{"compound": "CaUO₄ (01-12)", "space_group": "R-3m", "method": "HSE06, with the vacuum from r2SCAN+rVV10", "HSE06 ionization potential of the most stable surface [eV]": 7.66, "EA (HSE06) [eV]": 3.83}
{"compound": "KErTe2", "space_group": "R-3m", "system": "Sb on Te's site", "method": "the study of a defect (r2SCAN+rVV10, against HSE06's band edges, with one trapped carrier's self-interaction removed)", "defect formation energy for a midgap Fermi level, minimized over the allowed atomic chemical potentials [eV]": 0.68}
{"compound": "GaP, doped with 10^19.3 cm⁻³ Zn, grown at 950 °C with anion share 0.5 and 10^−1 bar of hydrogen, annealed at 550 °C", "method": "VASP (PBEsol with hybrid band edges)", "log₁₀ of the free-hole density nh in cm⁻³": 19.21, "acceptor ionization energy [eV]": 0.0451, "log₁₀ of the solute saturation concentration in cm⁻³": 20.03, "dopant supersaturation [eV]": -0.154}
{"compound": "GaInP2 on Ge at +1% strain, cation first", "method": "Our DFT code (r2SCAN)", "remark": "positive if it keeps its carrier in the second material", "valence band discontinuity [eV]": 0.891, "conduction band offset (CBO) [eV]": 0.306}
{"compound": "HfZr2", "space_group": "C2/m", "system": "(101) surface", "method": "r2SCAN meta-GGA", "surface formation energy [J m⁻²]": 1.90}
{"compound": "TiV2Ru5Ge2", "space_group": "R3m", "system": "(11-20) surface", "method": "RPBE", "RPBE ΔE_ads(*N) [eV]": -1.33}
{"compound": "Ac₃Mg₃Ni₂Ag", "space_group": "P-62m", "method": "r2SCAN meta-GGA", "cell volume per atom [Å^3/atom]": 25.4}
{"compound": "Tl in a dilute Cu–Tl alloy at 800 °C and −0.5 GPa", "method": "PBEsol barriers and modes in the five-frequency model", "remark": "positive pressure is hydrostatic tension", "log₁₀ solute diffusivity (cm²/s)": -10.45}
{"compound": "LaIr₂Al₂", "space_group": "P4/nmm", "method": "DFT (PBE)", "total magnetic moment per atom [μ_B/atom]": 0.00}
{"compound": "CuGaSiSe₄", "space_group": "I-4", "method": "r2SCAN+rVV10", "formation energy per atom [eV atom⁻¹]": -0.54}
{"compound": "ZrAl₆", "space_group": "Cmmm", "method": "DFT (PBEsol)", "cell volume per atom [Å^3/atom]": 16.7}
{"compound": "RhPtGe (100)", "space_group": "Pnma", "method": "r2SCAN meta-GGA", "work function φ [eV]": 4.94}
{"compound": "BAs", "space_group": "P63mc", "system": "interstitial H", "method": "the study of a defect (r2SCAN, against HSE06's band edges)", "defect formation energy for a midgap Fermi level, minimized over the allowed atomic chemical potentials [eV]": 2.71}
{"compound": "Cu2O, doped with 10^20.7 cm⁻³ N, grown at 1100 °C with anion share 0.6 and 10^−2 bar of hydrogen, annealed at 600 °C", "method": "VASP (PBEsol)", "remark": "hydrogen from H2 or its compound with the anion, whichever gives it the lower chemical potential", "acceptor ionization energy [eV]": 0.145, "dopant supersaturation [eV]": 1.04}
{"compound": "CsRh₂Se₂ (101)", "space_group": "I4/mmm", "method": "DFT (PBE)", "surface formation energy [J m⁻²]": 0.19}
{"compound": "GaSe containing 10^17.85 Zn atoms/cm³, grown at 850 °C and anion richness 0.8 (0 = anion-poor, 1 = anion-rich)", "method": "HSE06 defect and phase energies in mass-action equilibrium", "dopant supersaturation [eV]": -0.0307}
{"compound": "1% tensile-strained Cl/Si₁Ge₃Si₁/NC with a 2D hole concentration of 2.45e13 cm⁻²", "method": "r2SCAN meta-GGA", "electric-field-induced band gap shift [meV]": -44, "gate bias [V]": -2.83, "capacitive equivalent thickness [nm]": 1.64}
{"compound": "Na₄Li₂SnO₅", "space_group": "I4mm", "method": "r2SCAN+rVV10", "formation energy per atom [eV atom⁻¹]": -1.81}
{"compound": "HgZr₂TiS₆", "space_group": "R-3m", "method": "r2SCAN meta-GGA", "cell volume per atom [Å^3/atom]": 24.4}
{"compound": "WS₂–MoS₂ mixed crystal with 25% MoS₂ and Nb impurities at a density of 10^17.5 cm⁻³ (growth conditions: 1025 °C, anion share 1)", "method": "VASP (PBEsol)", "remark": "an upper limit", "log10(compensating charge concentration [cm^-3])": 12}
{"compound": "Hf2Ni3Ge4", "space_group": "Cmce", "system": "compare: mixture", "method": "DFT-LDA", "LDA equilibrium volume [Å^3/atom]": 13.87, "LDA formation energy [eV atom⁻¹]": -0.610}
{"compound": "WS₂ containing 10^20.27 Nb atoms/cm³, grown at 900 °C and anion richness 0.4 (0 = anion-poor, 1 = anion-rich)", "method": "HSE06 defect energies with mass action", "remark": "in holes, at the solubility limit", "base-10 logarithm of the doping limit per cm³": 19.75}
{"compound": "BN: monolayer hexagonal BN with 2 B removed, structure d5344b", "method": "Our DFT code (PBEsol)", "energy relative to the starting structure [eV]": 2.32}
{"compound": "GaTi4VO12", "space_group": "Cmm2", "method": "r2SCAN+rVV10", "total magnetic moment per atom [μ_B/atom]": 0.00}
{"compound": "HfNi₂Si₂ (103)", "space_group": "I4/mmm", "method": "r2SCAN meta-GGA", "ΔE_ads of undissociated H₂ at the r²SCAN level [eV]": -0.41}
{"compound": "AcInGe", "space_group": "Imma", "method": "r2SCAN meta-GGA", "total magnetic moment per atom [μ_B/atom]": 0.00}
{"compound": "Cd(OH)₂·2H₂O", "space_group": "C2/m", "method": "r2SCAN+rVV10", "ρ_calc [g/cm^3]": 3.35, "cohesive energy per atom [eV atom⁻¹]": 3.55}
{"compound": "Ti3Ge", "space_group": "I-4", "method": "DFT (PBEsol)", "total magnetic moment per atom [μ_B/atom]": 0.00}
{"compound": "Ca₃(CN₂)S₂", "space_group": "C2/m", "method": "r2SCAN meta-GGA", "ρ_calc [g/cm^3]": 2.47, "energy above the convex hull of competing phases [meV/atom]": 35, "cohesive energy per atom [eV atom⁻¹]": 5.38}
{"compound": "Zn₄SiPo₆", "space_group": "C222", "method": "HSE06 hybrid DFT", "computed min. direct gap [eV]": 0.80}
{"compound": "AlN: AlN with 1 C, 2 Sc and 1 H added, and 2 Al and 1 N removed, in charge state +1, structure 3dac07", "method": "Our DFT code (PBEsol)", "energy relative to the starting structure [eV]": -0.42}
{"compound": "TiFeOsSi", "space_group": "F-43m", "method": "r2SCAN meta-GGA", "shear modulus [GPa]": 150, "E [GPa]": 379}